Simulation summary

crystal	space group	theory	result
Cs4Ag2SbP	Amm2	r2SCAN+rVV10	Sb 5p electron count per atom (filled states) 4.6; VBM-referenced center of mass of the occupied Sb 5p partial DOS -1.01 eV; P 3p electron count per atom (filled states) 4.6; VBM-referenced center of mass of the occupied P 3p partial DOS -1.09 eV
orthorhombic CsCeMnO3	Cmcm	r2SCAN+U shifted to the HSE06 gap	calculated energy difference ΔE (absorption onset minus band gap) 0.59 eV; direct absorption edge (α = 10 μm⁻¹) 4.99 eV; direct absorption coefficient at 589 nm 0.00 per μm; ideal PCE at 0.5 μm absorber thickness (direct transitions only) 4.2 %
monoclinic C6H13O3PSe	Cc	r2SCAN+rVV10	hole effective mass at 8 degrees from the crystallographic c direction 36 m0
tetragonal Cs2UIBr5	I4mm	r2SCAN+U	magnetization M 0.2 μB per atom